DFT results

In₂Bi₃SbTe₂ (P1, No. 1)
functional: LDA
remark: doubtful: it includes the strain energy of another functional's geometry
mixing energy relative to InSb₂Te and InBi₂Te in the P1̄ structure: -4.183 meV/atom